Simulation summary

We ran PBEsol on rescaled r2SCAN geometries on interstitial N in TiC [Fm-3m] (another low site, N takes a site of C and pushes that atom out, N next to 6 Ti and 1 C, host C displaced off the lattice sites, 0.17 Å from the nearest ideal C site) (remark: not checked against measurements; the lowest interstitial has a host atom off its site, which may take a high barrier to reach) and found that its E − E$_{min}$, E$_{min}$ being r2SCAN's most stable N site (6 Ti neighbours, host C off its ideal sites), without zero-point correction is 0.23 eV.